DFT results

crystal & symmetry & theory & electron effective mass [m_0] \\
\hline
CaZrO2I2 & P4mm & PBE+D3(BJ) & 0.79 \\